First-principles data

bare Cu(110), Cl atom (in ClH2Si; bonded to Si) of the adsorbed product of the step SiH2Cl2 → SiH2Cl* + Cl*, coverage 0.93 per nm²
functional: RPBE ΔSCF on r2SCAN+rVV10 geometries
remark: not checked against measurements; the product may have lower forms
Cl 2p3/2 binding energy shift relative to Cl bonded to Si in gas-phase SiH$_{2}$Cl$_{2}$ (work function of the adsorbate-free surface added): -3.13 eV

gas-phase addition Mo((CH3)3CN)2Cl2 + CH3OH → Mo((CH3)3CNH)((CH3)3CN)(CH3O)Cl2
functional: PBE0-D3(BJ)//ωB97X-D3(BJ)
remark: not checked against measurements
activation enthalpy at 298 K relative to the separated reactants on the singlet surface: 34.3 kJ/mol

gas-phase dissociation MnCp(CO)(N2) → MnCp(N2) + CO
functional: PBE0-D3(BJ)//ωB97X-D3(BJ)
remark: not checked against measurements; a ground state's spin is unsure
ΔE$_{diss}$(0 K): 1.04 eV

the reactant complex of the gas-phase ligand exchange RuCl4 + SiH(CH3)3 → RuHCl3 + SiCl(CH3)3, singlet
functional: ωB97X-D3(BJ)
Ru–Si bond length (additional bond between the reactants): 3.09 Å
Mayer bond order of the additional Ru–Si bond between the two reactants: 0.18
Hirshfeld fragment charge (first reactant): -0.14 e

F$_{2}$ on aminated monoclinic-phase HfO$_{2}$(001), 3.8 μ₂-NH$_{2}$ and 3.8 μ₂-OH per nm², coverage 0.95 × 10¹⁴ cm⁻², molecular state
functional: r2SCAN+rVV10
remark: not checked against measurements; the surface is metastable, as it has a lower form; at best metastable, as a reacted form is lower in r2SCAN+rVV10
E$_{ads}$ (negative for stable adsorption): -0.40 eV

layered hexagonal AlN co-doped with 8.33 cat% Mg and 8.33 cat% Si, held flat, in-plane lattice fixed to that of wurtzite (0001) at -1% biaxial strain, one Al$_{40}$Mg$_{4}$Si$_{4}$N$_{48}$ special quasirandom structure
functional: PBEsol
remark: the same calculation in HSE06 missed its lab check
theoretical band gap E$_{g}$ (counting any defect levels): 3.2 eV

cubic RuAl (ruthenium monoaluminide) (space group Pm$\bar{3}$m), H-O interstitial pair, CsCl prototype, 108-site cell, d = 2.42 Å, non-overlapping host neighbour shells, H neighbours: 2 Ru + 2 Al, O neighbours: 2 Al + 2 Ru
functional: r2SCAN
remark: not checked against measurements
binding energy (positive for attraction): -0.203 eV

gaseous RhH(PH2)Cl3
functional: r2SCAN-D4//ωB97X-D3(BJ)
remark: a ground state's spin is unsure; a species has a lower, rearranged form
singlet–triplet gap (E$_{T}$ − E$_{S}$): -26.3 kJ/mol

wurtzite aluminium nitride, vacant N site next to Sc on the Al site (Va$_\text{N}$–Sc$_\text{Al}$), charge +2, spin 1/2, about Cs symmetry, nucleus: Sc with 3 N at 2.01 to 2.06 Å, part of the defect and with the most spin
functional: HSE06
remark: transition-metal guests' couplings missed their lab check
⁴⁵Sc principal hyperfine coupling constant (smallest in magnitude): 165 MHz
eigenvalue of the hyperfine matrix A(⁴⁵Sc) with the middle absolute value: 167 MHz
largest-magnitude principal ⁴⁵Sc HFCC: 241 MHz
core-polarisation contribution to A$_{iso}$(⁴⁵Sc): -11.3 MHz

α-quartz silicon(IV) oxide (space group P3$_{2}$21), vacant O site next to C on the Si site (Va$_\text{O}$–C$_\text{Si}$), spin magnetic moments of 1 and 0 μB in charge states +1 and 0, respectively, metastable in charge state 0
functional: DD-r2SCAN
remark: one charge is never the lowest (negative U); one vibration describes it poorly; such values missed their lab check
S (q = +1, from the q = 0 geometry): 170
accepting-mode phonon energy ħΩ for charge state +1, along the +1/0 configuration coordinate: 21 meV
S (q = 0, from the q = +1 geometry): 80
accepting-mode phonon energy ħΩ for charge state 0, along the +1/0 configuration coordinate: 35 meV
emission linewidth at 0 K for hole capture by the 0 charge state: 0.63 eV

hydrogen interstitial near the heterointerface of an amorphous HfO$_{2}$ film on amorphous Al$_{2}$O$_{3}$, site in a-HfO$_{2}$ at 2.7 Å from interface no. 1, bound to 1 O in the +1 state and to 2 Hf in the -1 state, Fermi energy at the a-HfO$_{2}$ valence band edge, vs. H$_{2}$ molecules
functional: HSE06
remark: one site in one model; includes a wider rearrangement of the stack; its depth differs with its charge; not checked against measurements
E$_{f}$ (q = +1): -3.21 eV

an extra Mg atom in amorphous ZrO2, charge +2, mean over cells
functional: PBEsol on r2SCAN geometries
remark: not checked against measurements; a learned potential made the glass
activation barrier for moving 10 Å from the ground-state site: 2.91 eV

fluorinated monoclinic HfO$_{2}$($\bar{1}$11) surface at a F coverage of 18.3 nm⁻², top Hf atom (originally bonded to 6 F; already out on the surface, 6.3 Å from its lattice site) carrying 2 Me2amd (the surface has 2 F fewer; Me2amd = N,N'-dimethylacetamidinate), with surface reconstruction, 1.31 nm² surface cell
functional: r2SCAN+rVV10
remark: includes a rearrangement of the surface; the surface has many rebuilt forms, and lower ones may exist; the surface is metastable, as it has a lower form
Bader charge q of the hafnium atom: 2.70 e
total Bader charge of the ligands: -0.98 e
displacement of the Hf atom toward the vacuum: -0.10 Å
shortest hafnium–surface bond length: 2.10 Å
number of remaining Hf–surface bonds: 3

Si0.5Ge0.5(100)-(2×1), with one H on each dimer atom, then modified (added O: 6.5 per nm²), recoil ejection of SiHO2 from the surface, kick along the outward normal to the group SiHO2 as a whole with ligands that it shared with its neighbours, which has 1 Si-O, 1 O-Ge and 1 O-Si bonds to the surface and whose Si lies 1.21 Å below the highest atom, 1.22 nm² cell at 0 K
functional: r2SCAN molecular dynamics
remark: not checked against measurements; the threshold for a recoil of one of its atoms alone could be quite different
E$_{th}$ for recoil ejection: 15.4 eV
ratio of threshold recoil energy to frozen-atom removal energy: 1.26

4H-carborundum, Si-on-C antisite defect next to a C-on-Si antisite defect (Si$_\text{C}$–C$_\text{Si}$), 4H polytype, charge +1, spin 1/2, on the hexagonal site of C and the quasi-cubic site of Si, about Cs symmetry, nucleus: C with 1 C at 1.65 Å and 3 Si at 1.90 to 1.96 Å, 2.71 Å from the atom with the most spin, mean of 2 alike
functional: HSE06
carbon-13 contact hyperfine coupling: 3.92 MHz
dipolar ¹³C hyperfine coupling constant T (A∥ = a$_{iso}$ + 2T): 1.36 MHz
atomic spin population (Voronoi partitioning): 0.011 electrons
atomic s spin population ρ$_{s}$ (PAW sphere): 0.001 electrons
integrated p spin density inside the atomic PAW sphere: 0.006 electrons

BAs (space group F-43m), Cd on B's site at the As core of the 90° Shockley partial, Burgers vector 1/6⟨112⟩, line along ⟨110⟩, glide plane (111), core structure: glide set, with the double-period reconstruction, one defect per 13.5 Å of line
functional: r2SCAN
shortest interatomic distance to Cd at the core in charge state -1: 2.44 Å
Loewdin partial charge of the cadmium atom at the dislocation core, for overall defect charge -1: 1.30 e
core-centre distance of the minimum-energy site, charge -1: 3.3 Å
excess Voronoi volume of its most stable site in the clean dislocation core, for charge state -1: 9.9 %

hexagonal Ta$_{5}$N$_{6}$ (space group P6$_{3}$/mcm), migration of the F interstitial, at the highest-energy transition state for diffusion along [001], F coordinated by 3 Ta and 6 N
functional: r2SCAN
remark: the real crystal is probably full of vacancies, unlike this ideal one
net Bader charge of fluorine: -0.72 e
F Bader volume: 6.8 Å³

wurtzite-type AlN(0001) layer contacted on both sides by grounded RuAl(110) electrodes, 8 cation planes thick, CsCl-type RuAl strained to fit the film, abrupt single-domain model, polarized from bottom to top, with one N vacancy in the outermost layer at the bottom interface, one per 83 Å², neutral cell, planes counted from the interface that the polarization points away from
functional: r2SCAN+rVV10
remark: not checked against measurements; the electrode is strained by up to 6.2%; an electrode reconstructed
polar cation–anion offset (out of plane, cation plane no. 1): 0.55 Å
polar cation–anion offset (out of plane, cation plane no. 2): 0.59 Å
polar cation–anion offset (out of plane, cation plane no. 3): 0.59 Å
polar cation–anion offset (out of plane, cation plane no. 4): 0.59 Å
polar cation–anion offset (out of plane, cation plane no. 5): 0.59 Å
polar cation–anion offset (out of plane, cation plane no. 6): 0.60 Å

H-covered diamond(001)-2×1, reaction NH2(g) + H* → NH3(g) (abstraction by a radical) at a surface C atom, surface cell area 1.01 nm²
functional: rev-vdW-DF2//r2SCAN+rVV10
remark: not checked against measurements
precursor-state adsorption energy before reaction (negative = bound): -0.18 eV
E(separated products) − E(separated reactants): -0.28 eV
reaction energy ΔE, separated reactants → adsorbed products (before desorption): -0.52 eV
ΔE$_{des}$ of the gaseous product: 0.23 eV

amorphous In-Ga-Zn oxide (In:Ga:Zn = 5:1:6), O atom (bonded to 4 Zn; 2.87 Å from the defect) at interstitial H (charge -1; as a hydroxyl; nearest metals Ga at 2.4 Å, In at 2.5 Å, Ga at 2.5 Å, Zn at 2.6 Å and Zn at 2.6 Å)
functional: LAK on r2SCAN geometries
remark: such values missed their lab check; a learned potential made the glass; it may ionize in a larger cell; metals trap two of the electrons, and in HSE06 such forms are almost never as stable as charge +1; includes a lasting rearrangement of the glass
nuclear quadrupole coupling constant C_Q of ¹⁷O: 1.48 MHz

bare Mo(110), Si atom (in C4H11NSi; bonded to 2 H and N, and to 3 Mo of the surface) of reacted SiH3(NEt2) (split into C4H11NSi (on Mo) and 2 × H (on Mo)), coverage 0.89 per nm²
functional: r2SCAN on r2SCAN+rVV10 geometries
remark: other products may be lower
net Bader charge of the silicon atom in the ground state: 1.54 e
QTAIM charge of Si in the presence of the core hole, including the hole's charge: 0.75 e
adsorbate Bader electron gain in the core-hole state (overstates charge transfer): 1.02

amorphous In-Ga-Zn oxide (In:Ga:Zn = 4:2:3), Zn atom (bonded to 4 O; to 5 O without the defect; 2.73 Å from the defect) at an O vacancy (charge +2; the missing O was bonded to 1 In, 1 Ga and 1 Zn; nearest metals In at 2.3 Å, Zn at 2.7 Å, Zn at 2.7 Å, Ga at 3.2 Å and Ga at 3.4 Å)
functional: r2SCAN
remark: not checked against measurements; a learned potential made the glass; includes a lasting rearrangement of the glass; without the cell's charged background, about 0.2 eV higher per unit of positive charge; with the core hole its sign may differ
initial-state ΔBE(Zn 1s) vs. the Zn mean in the defect-free film: 0.23 eV
initial-state contribution to the Zn 1s binding energy shift, referenced to the same atom with no defect present: 0.02 eV

interstitial H near the SiO$_{2}$/Al$_{0.25}$Ga$_{0.75}$N interfaces on both polar faces, 1.5 Å into the amorphous SiO2 from interface 1, the metal face, (0001), of Al0.25Ga0.75N against SiO2, bonded to 1 O at charge +1, bonded to 1 Ga at charge -1, Fermi level at the VBM of Al0.25Ga0.75N, against H2 molecules
functional: HSE06
remark: one site in one model; the H stays a proton, with its electrons on the stack's own atoms; not checked against measurements
E$_{f}$ (q = 0): 0.97 eV

atomic C adsorbed on Al/Cu-terminated θ-CuAl2(101)
functional: rev-vdW-DF2
remark: the surface itself rearranges
minimum adsorbate–surface C–Al distance: 2.00 Å
minimum adsorbate–surface C–Cu distance: 2.33 Å

stibnite (diantimony trisulfide), Pt on the Sb site (Pt$_\text{Sb}$), Wyckoff position 4c, coordinated by 5 S at an average distance of 2.70 Å
functional: HSE06
remark: this charge state isn't settled
Pt–S nearest-neighbour bond length for charge +2: 2.34 Å
Pt displacement from the ideal lattice site, charge state +2: 0.43 Å
Pt–S nearest-neighbour bond length for charge +1: 2.32 Å
Pt displacement from the ideal lattice site, charge state +1: 0.39 Å
Pt–S nearest-neighbour bond length for charge -1: 2.35 Å
Pt displacement from the ideal lattice site, charge state -1: 0.19 Å

amorphous phase of In-Ga-Zn-O with 4:1:1 cation stoichiometry, Zn atom (bonded to 3 O; to 4 O without the defect; 2.50 Å from the defect) at an O vacancy holding one H (charge +1; as H on metal; the missing O was bonded to 2 In, 1 Ga and 1 Zn; nearest metals Ga at 1.9 Å, In at 2.3 Å, Zn at 2.5 Å, In at 2.7 Å and In at 3.9 Å)
functional: HSE06 on r2SCAN geometries
remark: such values missed their lab check; a learned potential made the glass; the sign means little, as η is near 1
nuclear quadrupole coupling constant C_Q of ⁶⁷Zn: -48.7 MHz

cubic BN (boron nitride) (space group F$\bar{4}$3m), interstitial Mg at the perfect screw dislocation, b = 1/2⟨110⟩, u = ⟨110⟩, minimum-energy core found, linear defect density of one per 10.2 Å
functional: r2SCAN
remark: not checked against measurements
Fermi level above the bulk VBM at which the defect at the core changes between charge states +1 and 0: 1.84 eV
Fermi level above the bulk VBM at which the defect at the core changes between charge states 0 and -1: 3.15 eV
Fermi level above the bulk VBM at which the defect at the core changes between charge states -1 and -2: 3.38 eV
bulk defect level (+2/0) above E$_{v}$: 2.38 eV
bulk defect level (0/-2) above E$_{v}$: 4.20 eV

elemental silicon-I, interstitial B (B$_\text{i}$), defect charge -1, concentration 1e20 cm⁻³, carrier-phonon scattering not included
functional: r2SCAN + T-matrix and Boltzmann transport
remark: this method missed its lab check on dopants that give free carriers; rough, as its electronic state depends on the k-points
drop in κ$_{lat}$ at T = 300 K: 55 %
300 K thermal resistivity rise due to defects: 7.5 m K/kW

rhombohedral Bi2Se3 (space group R-3m), Pd on Bi's site
functional: DD-RSH-CAM
Pd–Se nearest-neighbour bond length for charge +1: 2.53 Å
Pd displacement from the ideal lattice site, charge state +1: 0.36 Å
Pd–Se nearest-neighbour bond length for charge 0: 2.53 Å
Pd displacement from the ideal lattice site, charge state 0: 0.31 Å
Pd–Se nearest-neighbour bond length for charge -1: 2.50 Å
Pd displacement from the ideal lattice site, charge state -1: 0.32 Å

O substituting for N at the Σ5 (310)[001] symmetric tilt grain boundary in rock-salt TiN, most compressed N substitutional site, solute coverage 1/0.57 nm⁻²
functional: r2SCAN
remark: not checked against measurements
impurity segregation energy with respect to a substitutional lattice site in bulk TiN (negative if bound): 0.31 eV

zinc-blende GaP (space group F-43m), As on Ga's site, net spin 1 μB at charge +1 and 0 μB at charge 0
functional: r2SCAN
ΔQ in the one-dimensional configuration coordinate diagram (+1/0): 1.27 amu^½ Å
max. atomic displacement, +1/0: 0.08 Å

unsupported (101) nanosheet comprising 8 cationic layers of orthorhombic Pca21-ZrO$_{2}$, c-axis polarization, 1 HF added to each side of the slab, in-plane cell area 37 Å²
functional: PBEsol on r2SCAN+rVV10 geometries
remark: not checked against measurements; it may have no barrier to the lower form; sensitive to the arrangement of H; only metastable
vacuum level of the positively polarized surface relative to the negatively polarized surface: -1.79 eV